Simulation summary

[LAK on r²SCAN geometries] amorphous mixed oxide of indium, gallium and zinc in the atomic proportions 4:2:3, In atom (neighbours O at 2.09, 2.19, 2.20 and 2.30 Å; H at 1.76 Å; nearest metal Ga at 3.18 Å; 1.76 Å from the defect) at an O vacancy holding one H (charge -1; as H on metal; the missing O was bonded to 1 In, 1 Ga and 2 Zn; nearest metals Ga at 1.7 Å, Zn at 1.9 Å, Zn at 1.9 Å, In at 2.6 Å and Ga at 3.2 Å) (remark: such values missed their lab check, which had only other elements; a learned potential made the glass; metals trap two of the electrons, and in HSE06 such forms are almost never as stable as charge +1): C_Q(¹¹⁵In) = -315 MHz, electric-field-gradient (EFG) asymmetry η = 0.26
[HSE06 ΔSCF] amorphous ZrO2/amorphous Al2O3 heterostructure, O atom (bonded to 1 Al at 1.76 Å and 2 Zr at 2.00 to 2.39 Å; 2.1 Å from the defect's centre; 0.4 Å into the amorphous ZrO2 from the interface) at an O vacancy (charge +1; spin moment 1 μB; 0.5 Å into the amorphous Al2O3 from the interface) in a stack (remark: atoms' shifts narrowly missed their lab check; one small model of the interface; the mean of any spin-split line): O 1s BE shift (reference: mean peak position inside the amorphous ZrO2, defect absent) = 0.85 eV
[r²SCAN ΔSCF on HSE06 geometries] HfO2-on-SiO2 dielectric stack on the (001) surface of silicon, O atom (bonded to 3 Hf at 2.02 to 2.25 Å; 2.3 Å from the defect's centre; 3.3 Å into the amorphous HfO2 from the SiO2/HfO2 interface nearest the channel's upper face) at an O vacancy (charge +2; 2.7 Å into the amorphous HfO2 from the SiO2/HfO2 interface nearest the channel's upper face) in a stack (remark: atoms' shifts narrowly missed their lab check; one small model of the interface; a final state kept from drawing electrons into an empty level; includes this model's interface dipole): O 1s BE shift vs. the mean BE inside defect-free a-SiO2 on the channel's top surface = -0.87 eV
[LDA] In-substituted perovskite SrHfO3 (1 In_Hf + 1 H_i per 8 f.u.), most stable configuration found, fully relaxed, P1 symmetry, pseudocubic a ≤ b ≤ c, clamped single-domain values at 0 K (remark: not checked against measurements): large-signal ε_r (E ∥ c, ±1 MV/cm) = 29.5, field-induced polarization at 1 MV/cm along c (stiffer field polarity) = 2.51 μC/cm2, stored energy density at 1 MV/cm along c (stiffer field polarity) = 1.25 J/cm³, polarization change ΔP from 0 to 1 MV/cm along the softer of the ±c directions = 2.52 μC/cm2, W_st at 1 MV/cm (field along the softer of ±c) = 1.26 J/cm³